Computed values

PBEsol run on Rb2AgCrCl6 in No. 148, S_Cl, 1/18 substitution finished: calculated widest gap near the Fermi level = 0.437 eV, calculated gap between filled and empty levels = 0.000 eV
r2SCAN+SOC run on CaLa2Ag6 in No. 191 finished: density of states within about 0.4 eV of the Fermi level = 0.652 states/eV per atom